Calculated properties

CaF2-type cobalt disilicide, As incorporated on the Si sublattice by DFT-PBEsol (remark: not checked against measurements) => formation energy change ΔE_form for a -1.5% hydrostatic change in cell volume 50 meV, formation energy change ΔE_form for a +1.5% hydrostatic change in cell volume -49 meV, E_f(ε) − E_f(0) for biaxial strain ε = -2% in the (001) plane 58 meV, E_f(ε) − E_f(0) for biaxial strain ε = +2% in the (001) plane -50 meV, strain-induced shift in formation energy, uniaxial stress along [100], ε = -1% 8 meV, strain-induced shift in formation energy, uniaxial stress along [100], ε = +1% -7 meV
hydroxyl-terminated α-Al₂O₃(0001) (bridging OH, 15.3 nm⁻²), ordered monolayer of the aminosilane C16H21NSi (O-H* + R-SiMe2(NMe2) → O-SiMe2R* + HNMe2, R = biphenyl-4-yl), 3.41 molecules/nm², 2 per cell by rev-vdW-DF2 (remark: this kind of calculation missed its lab check; includes a rearrangement of the surface) => coating thickness t (highest atom of the surface before coating to highest atom of the monolayer, H ignored) 11.3 Å
a single Pt adatom on Rh(100) by transition-state theory on r2SCAN+rVV10 (remark: this method missed its lab check on barriers; the program warned about an electronic state; the prefactor is assumed, and may be tenfold off) => Γex per path for adatom exchange with a surface atom at 25 °C 3.3e-07 s⁻¹, Γex per path for adatom exchange with a surface atom at 100 °C 0.0020 s⁻¹, Γex per path for adatom exchange with a surface atom at 250 °C 40 s⁻¹, Γex per path for adatom exchange with a surface atom at 400 °C 9800 s⁻¹
beta-gallia, F incorporated on the O sublattice adjacent to an interstitial H atom, charge 0, at a 3-fold site of O, C1 symmetry, local vibrational mode: the 2nd highest of 3, mainly a stretch of Ga-H by RPBE at r2SCAN's lattice => ω_harm 1338 cm⁻¹
gaseous SiH2(OSiMe3), name: dihydrido(trimethylsiloxo)silicon by ωB97M-V//ωB97X-D3(BJ) => Si 3p weight in the excess-electron MO of the relaxed anion 64 %, Si 3s weight in the excess-electron MO of the relaxed anion 20 %, H 1s weight in the excess-electron MO of the relaxed anion 10 %, O 2p weight in the excess-electron MO of the relaxed anion 4 %, rms radius of the added electron's orbital at the anion equilibrium geometry 1.8 Å
molybdenum (Mo) (Im3̄m, cubic), unsupported (110) film with a thickness of 1.12 nm, made, 5 atomic layers thick, [001] transport direction, T = 300 K by PBEsol + non-self-consistent spin-orbit coupling on rescaled r2SCAN geometries (remark: not checked against measurements) => Sharvin conductance per unit width 19.9 G₀/nm, ballistic conductance per unit cross-sectional area 1.39 ×10¹⁵ S/m², Sharvin conductance per unit area relative to the bulk value 1.07, conductivity normalised by its bulk value at the same constant τ 0.911
amorphous SiO₂ with 4.1×10¹⁴ OH/cm², tetraisopropoxohafnium adsorbed on a full inhibitor layer of acetic acid (bound by AcOH + OH* → C2H3O2* + H2O; 3.4 per nm²), less one molecule per cell,, 1.45 nm² surface unit cell by rev-vdW-DF2//r2SCAN+rVV10 (remark: not checked against measurements; one patch of a glass that a learned potential made; the slab has a lower form) => non-dissociative adsorption energy (negative if bound) -1.44 eV
oxidation of the Ge–Si bond in the SiGe cluster model GeH(SiH₃)F-SiH₃ by HO₂⁻ in water, 3 additional explicit water molecules, 1 M etchant, stepwise oxidation by PBE0-D3(BJ)/SMD//B3LYP-D4 (remark: this method missed its lab check) => relative Gibbs energy of the pre-reactive complex (25 °C, separated reactants as zero) 16.3 kJ/mol, Gibbs free energy of the first intermediate (adduct) relative to the separated reactants at 25 °C 21.4 kJ/mol, Gibbs energy of the second intermediate relative to the separated reactants (with the bond whole, 25 °C) 3.4 kJ/mol, Gibbs energy of the third transition state relative to the separated reactants (Ge-O forms, Ge-Si breaks, O-O breaks and H transfer, 25 °C) 21.2 kJ/mol, Gibbs free energy of the product complex relative to the separated reactants at 25 °C -439.6 kJ/mol